Calculated properties

formula & space group & case & method & remark & result \\
\hline
substitutional Mg impurity at a lattice site 4.4 Å beneath the (10-11) surface of Ru & - & - & rev-vdW-DF2 & this method missed its lab check on pure metals & E_sub (Mg replacing Ru, solid Mg and Ru as references) 0.62 eV \\
stepped Rh(211) carrying a layer of F atoms & - & 5.6 F atoms/nm² & rev-vdW-DF2 & this method missed its lab check on pure metals & mean adsorption energy per F atom, F taken from gaseous HF minus ½ H2, negative if exothermic -0.23 eV \\
adsorbate-free TiC(100) & - & ordered monolayer of the thiol C6H6S (R-SH → RS* + ½ H2, R = phenyl), 4.29 molecules per nm², 2 per cell & optB88-vdW on rev-vdW-DF2 geometries & this kind of calculation missed its lab check; such changes were mostly too negative; noisy by about 0.05 eV & ΔWF upon coating -0.75 eV \\
AlSb & F-43m, #216 & Cd_Al, in the growth that favours it most, with chemical potentials relative to the elements of -0.16 eV for Cd and -0.48 eV for Al & r2SCAN+rVV10 with HSE06 band edges & not checked against measurements & formation energy at the VBM for charge state -1 1.14 eV; defect formation enthalpy with the Fermi energy at midgap 0.26 eV \\
the reaction SiF3N(CH3)2* → SiF2N(CH3)2* + F* on Si-terminated ZrSi2(021) (axes c < a < b) & - & - & RPBE//rev-vdW-DF2 & - & transition-state energy relative to the gas-phase reactant 0.90 eV \\
amorphous In-Zn-O with In:Zn = 1:1 & - & In atom (bonded to 6 O; 2.70 Å from the defect) at interstitial H (charge +1; as a hydroxyl; nearest metals Zn at 2.2 Å, In at 2.6 Å, In at 2.7 Å, In at 2.7 Å and In at 2.9 Å) & LAK on r2SCAN geometries & such values missed their lab check, which had only other elements; a learned potential made the glass & QCC C_Q for In-115 168 MHz \\
4H-SiC & P63mc & Ir on Si's site, 4H polytype, charge -2, spin 3/2, on the hexagonal site of Si, about C3v symmetry, nucleus: Si with 4 C at 1.83 to 1.90 Å, 3.09 Å from the atom with the most spin, mean of 3 alike & DD-PBE0 on HSE06 geometries & the isotropic part lacks core polarization & ²⁹Si isotropic hyperfine coupling constant -9.22 MHz; anisotropic ²⁹Si hyperfine constant b (A∥ = a + 2b) -0.37 MHz \\
interstitial H near the interface of SiO2 on GaN(1-100) & - & 0.1 Å into the amorphous SiO2 from interface 1, bonded to 1 N at charge +1, bonded to 1 N at charge -1 & HSE06 & one site in one model; the H stays a proton, with its electrons on the stack's own atoms & net magnetic moment (spin only) in charge state -1 0.00 Bohr magnetons; d(H–N), shortest bond of the H atom, q = -1 1.013 Å; net atomic charge on the H atom from IAO population analysis, charge state -1 0.30 e \\
Si3Ge (P-4m2) doped with lead to 7.5×10²⁰ cm⁻³ (6.25% of the germanium sites) & - & ordered alloy, periodic array of neutral dopants, at the undoped r2SCAN lattice, no spin-orbit coupling & HSE06 on r2SCAN geometries & not checked against measurements & EV(doped) − EV(undoped) with the host cores aligned 0.049 eV; retained spectral weight at the valence band maximum (VBM) 97 %; Pb character of the VBM 3.8 %; EC(doped) − EC(undoped) with the host cores aligned -0.051 eV; Bloch spectral weight of the CB edge 97 %; fraction of the conduction band edge state on lead 5.4 % \\
wurtzite GaN & - & F_i–Cd_Ga center, charge -1, spin 1/2, about C1 symmetry, nucleus: F with 3 Ga at 1.99 to 2.17 Å, 1 N at 2.24 Å and 1 Cd at 2.37 Å, part of the defect, 2.24 Å from the atom with the most spin & HSE06 & in a test radical the isotropic part was over 25% off the all-electron value & ¹⁹F isotropic hyperfine interaction A_iso 98.8 MHz; anisotropic ¹⁹F hyperfine constant b (A∥ = a + 2b) 95.3 MHz \\
a free-standing (100) film of 6 cation layers cut from polar orthorhombic (Pca21) HfO2 & - & polar axis c, 1×2 cell, bare, doped with 2 Sm for Hf and 1 O vacancy per 51 Å² cell, dopants in the outermost cation layer & one-shot HSE06 on r2SCAN+rVV10 orbitals and geometries & not checked against measurements; the doped film is only metastable; the k-mesh can miss a band edge; 4f levels left out & ionization potential (IP) at the face nearest the dopants 7.00 eV; VBM depth below the far-side vacuum level 8.45 eV; electron affinity (EA) at the face closest to the dopants 1.91 eV; depth of the conduction band minimum below the vacuum level of the far face 3.36 eV; computed band gap (counting any surface states) 5.09 eV \\
zincite (ZnO) & - & Mg_Zn–Ag_Zn center, charge +1, spin 1, about C1 symmetry, nucleus: Zn with 4 O at 1.95 to 2.01 Å, 3.41 Å from the atom with the most spin & HSE06 & the isotropic part lacks core polarization & smallest-magnitude principal value of the ⁶⁷Zn hyperfine tensor -5.19 MHz; ⁶⁷Zn principal hyperfine coupling constant (intermediate in magnitude) -5.63 MHz; zinc-67 hyperfine interaction along the principal axis of strongest coupling -7.28 MHz \\
distorted cubic TaN(100) without adsorbates & - & C atom (bonded to 3 H and Pt; C-Pt 2.12 Å) of intact adsorbed Pt(MeCp)Me3, coverage 0.65 per nm² & RPBE ΔSCF on r2SCAN+rVV10 geometries & not checked against measurements; the thin slab distorts; the surface is metastable, as it has a lower form; partly dissociated, with a bond stretched by over 18%; the slab is probably too thin, so it may be 0.4 eV off & C 1s XPS chemical shift vs. C bonded to 3 H and Pt in gas-phase (MeCp)PtMe3 (adsorbate-free surface work function added) -2.18 eV \\
W at the Cu/β-Si3N4 coincidence phase boundary, (111) plane of Cu against (0001) plane of β-Si3N4 & - & one solute atom per 0.50 nm², matched at 9:1 surface cells, rotated by 0°, Si3N4 strained by -0.3% and -0.3% & RPBE & the same calculation in r2SCAN missed its lab check; an idealized interface, with no sites tried inside the Si3N4; the fracture surfaces are metastable; the conductor would break within itself first; holds only for this coverage, as the guest rebuilds the face; includes a transfer of charge that parted faces wouldn't have & solute-induced change in the work of separation per solute atom in the Rice-Wang model, solute on the Si3N4 side after fracture (negative = embrittling) -0.56 eV \\
interstitial H in amorphous In-W oxide (In:W = 5:1) & - & 165-atom sample no. 1, Fermi level at the conduction band minimum, against ½H2 & HSE06 & a learned potential made the glass; not checked against measurements & ΔEf of the most stable configuration among the sites, q = +1 -0.99 eV; minimum formation energy across sites in the -1 charge state, excluding non-hydride configurations at -1 0.39 eV \\
Al-terminated θ-CuAl2(001)/Ta-terminated TaN(0001) (WC type) coincidence interface with Ni on the Cu site & - & one solute atom per 1.08 nm², matched at 3:15 surface cells, rotated by 15°, TaN strained by 0.1% and -3.7% & PBEsol & the same calculation in r2SCAN missed its lab check; an idealized interface, with no sites tried inside the TaN; the conductor would break within itself first; the fracture surfaces are metastable & solute-induced change in the work of separation per solute atom in the Rice-Wang model, solute on the CuAl2 side after fracture (negative = embrittling) 0.14 eV \\
Si dangling bond back-bonded to three Si atoms near the Al2O3/Si(001) interface & - & 0.5 Å into the Si from interface 2, the lower (001) face of Si against Al2O3, total charge 0, reaction: among the atoms of Si-Cl + H2O, a step that breaks Si-Cl, Al-O and O-H and forms Si-O, Al-Cl and O-H & RPBE & one path at one site in one model; the products have a lower arrangement; not checked against measurements & ΔE of the final state (reference: passivated site alone at q = 0 and free H2O) 0.47 eV \\
low-cristobalite SiO2(101) (single-silanol coverage: 4.9 nm⁻²) & - & band of the rock of CH3 bonded to Si (the highest in wavenumber of 3 such; 3 modes per cell) at the reacting site before the step O-SiMe3* + AlMe3 → O-AlMe2* + SiMe4 (earlier: SiMe3(NMe2) binds at O-H and loses NMe2 as HNMe2), 1.6 nm² cell & PBEsol & not checked against measurements; rough, from few k-points & IR band intensity per simulation cell (sum over both field directions parallel to the surface) 370 km/mol \\
β-Si3N4 & P63/m, #176 & Ge_Si–Ge_Si center, charge -1, spin 1/2, about C1 symmetry, nucleus: Ge with 4 N at 1.87 to 1.93 Å, part of the defect and with the most spin & r2SCAN on HSE06 geometries & this charge is never the stable one; the sign means little, as η is near 1 & nuclear quadrupole coupling constant CQ of ⁷³Ge 24.0 MHz \\
GaN:As (wurtzite, 4.17% of anion sites substituted) & - & stress-free, Ga48N46As2 cell & HSE06 & the same calculation in r2SCAN+rVV10 missed its lab check & ε∞ perpendicular to c 5.36; ε∞,∥ 5.60 \\
IrCp(CO)2 adsorbed on Ir(111) precovered with 1.9 (Cp) per nm² & - & 1.61 nm² cell & rev-vdW-DF2 & this method missed its lab check on clean surfaces; an adsorbate's ring lies on the surface, and has nearly left its metal; the layer has a lower arrangement that the search missed & Ead (negative = bound) -3.08 eV; adsorption energy difference from the bare surface (positive if weaker) 0.48 eV \\
thermal ALD of ScSi on Sc/Si-terminated ScSi(010) (axes c < a < b) from Sc(MeCp)3, then SiCl4, then H2 & - & doses: 10 Pa for 2 s then 100 Pa for 10 s then 100 Pa for 10 s, with 5 s purges & a mean-field microkinetic model on r2SCAN+rVV10//rev-vdW-DF2 (worse than guessing on published processes) & this model missed its lab check; the model has no silicide that is richer in Si; growth from the precursor alone may be false; the precursor already loosens a ligand as it lands; the model has no sink for the precursor's carbon, so any that stays limits growth; some by-products' volatility is assumed; saturation is unsure, as dense layers rebuild the surface; no growth of ScSi, with solid ScCl3 favoured; that may be false, as this functional puts deposition too far uphill & net Sc atom uptake per ALD cycle at 100 °C 0.00 atoms/nm²; net Sc atom uptake per ALD cycle at 200 °C 0.00 atoms/nm² \\
V_Si–3H near the a-SiO2/a-InGaZnO4 interface & - & 1.8 Å into the amorphous SiO2 from interface 1 & r2SCAN & one site in one model; includes a wider rearrangement of the stack; an unsure charge correction; the same calculation in HSE06 missed its lab check & (+1/-1) charge transition level above the VBM of amorphous InGaZnO4 0.40 eV \\
bare hexagonal La2O3(0001) & - & Cl atom (bonded to 2 La of the surface) of reacted Si2Cl6 (split into Cl4Si2 (on La and O) and 2 × Cl (on La)), coverage 0.83 per nm² & r2SCAN+rVV10 & other products may be lower & min. Cl-La bond length (to surface) 2.90 Å; d_max(Cl–La) to the surface 2.98 Å; height relative to the topmost heavy atom of the surface before adsorption 1.8 Å \\